Calculated properties

AgGaSeTe in #160, same cell size and shape as InGaSeTe by PBE+D3(BJ) -> theoretical energy band gap 0.00 eV
SnHg3Se3Te in #99 by rev-vdW-DF2 -> cell volume per atom 25.8 Å³/atom
moly disulfide, two-dimensional structure, +3.6% equibiaxial in-plane strain by DFT-PBE -> lowest optical phonon frequency at Γ (imaginary shown as negative) 264.1 cm^-1
NaMnO2 in P2/c by DFT-PBEsol -> unit-cell parameter a 2.833 Å, b lattice parameter 6.292 Å, length of lattice vector c 5.539 Å, calculated density 4.293 g/cm3, average distance from each atom to its closest neighbor 2.013 Å, β angle of the conventional unit cell 120.5 deg [expt.: NaMnO2 (β, Pmmn): density = 4.2 g/cm³]
CoNiSi4 in P4/mmm, +2% biaxial strain in the (001) plane by DFT-PBEsol -> unit-cell parameter a 3.846 Å, length of lattice vector c 5.218 Å, calculated density 4.948 g/cm3, average distance from each atom to its closest neighbor 2.317 Å, distance from cobalt to the closest atom in its first coordination shell 2.314 Å, longest Co bond length in the first coordination shell 2.314 Å
NbWO5 in #107 by DFT-PBE (remark: doubtful: it includes the strain energy of another functional's geometry) -> E_form -2.24 eV atom⁻¹
Ga7P4As3 in R3, +1% biaxial strain in the (0001) plane, other dimensions held by PET-MAD-S 1.6 (machine-learned potential) -> energy relative to the unstrained structure 2.424 meV per atom, ⟨σ∥⟩ (tension positive) 1.748 GPa
Ba2ScTaO6 in #25, +1.5% uniaxial strain parallel to [100] by DFT (r2SCAN) -> energy relative to the unstrained structure 2.490 meV per atom, uniaxial stress σ (positive in tension) 3.901 GPa